Simulation summary

Co(CH2CHCH2)(CO)3 on N(CH3)2-covered, Si-terminated CoSi2(111) (N(CH3)2 coverage 2.7 nm⁻²), slab cell with a surface area of 1.49 nm²; r2SCAN+rVV10//rev-vdW-DF2 (remark: the same calculation in rev-vdW-DF2 missed its lab check on clean surfaces); adsorption energy E_ads (negative = bound) -0.83 eV; adsorption energy relative to that on the clean surface (positive = destabilized) -0.20 eV
AlH(CH3)2 on CH3-covered, Al-terminated RuAl(100) (CH3 coverage 6.5 nm⁻²), slab cell with a surface area of 1.07 nm²; RPBE//rev-vdW-DF2 (remark: the same calculation in rev-vdW-DF2 missed its lab check on clean surfaces); adsorption energy E_ads (negative = bound) 0.30 eV; adsorption energy relative to that on the clean surface (positive = destabilized) 1.59 eV
NH3 on Ir(211) in the presence of preadsorbed acac (1.6 ligands/nm²), 1.82 nm² cell, acac: acetylacetonate; optB88-vdW//rev-vdW-DF2 (remark: the same calculation in rev-vdW-DF2 missed its lab check on clean surfaces; the layer rearranges into a lower form than its reference; the search may have missed a lower arrangement of the layer); adsorption energy E_ads (negative = bound) -1.45 eV
CF4 on a Ge(100)-(2×1) slab whose dimer atoms each carry one Cl, adsorbed as the whole molecule, 0.78 per square nanometre; RPBE-D3//r2SCAN+rVV10 (remark: not checked against measurements); adsorption energy (negative if bound) -0.08 eV
AlCl3 on N(CH3)2-covered, Al-terminated Al3Ti(110) (N(CH3)2 coverage 3.6 nm⁻²), slab cell with a surface area of 1.4 nm²; RPBE//rev-vdW-DF2 (remark: the same calculation in rev-vdW-DF2 missed its lab check on clean surfaces); adsorption energy E_ads (negative = bound) -0.02 eV; adsorption energy relative to that on the clean surface (positive = destabilized) 1.20 eV
zinc-blende ZnS(110) with one H2S per top-layer Zn, one in three split into SH and H, with adsorbed WF6, adsorbed as the whole molecule, 0.82 per square nanometre; ωB97M-V//r2SCAN+rVV10 (remark: not checked against measurements); adsorption energy (negative if bound) -0.37 eV
CF4 on bare hex-La2O3(0001), adsorbed as the whole molecule, 0.83 per square nanometre; ωB97M-V//r2SCAN+rVV10 (remark: not checked against measurements); adsorption energy (negative if bound) -0.27 eV
Zn(C2H5)2 adsorbed on Mo(110) precovered with 5.3 Br per nm², 1.12 nm² cell; RPBE//rev-vdW-DF2 (remark: the same calculation in rev-vdW-DF2 missed its lab check on clean surfaces; the layer rearranges into a higher form than its reference, and a lower one may exist); adsorption energy E_ads (negative = bound) 0.57 eV